Calculated properties

At the r²SCAN+rVV10 level, a 5-layer stack of BN in Ab Ca Bc Ca Ab stacking (sites lettered from the bottom, anions in capitals) (remark: not checked against measurements) shows an interlayer adhesion energy per interface of 21.53 meV/Å².

According to DFT-LDA, a stack of 5 WSe₂ monolayers arranged as AbA CaC AcA CaC AbA (sites lettered from the bottom, anions in capitals) (remark: not checked against measurements; the LDA lacks long-range dispersion) has an interlayer adhesion energy per interface of 12.92 meV/Å².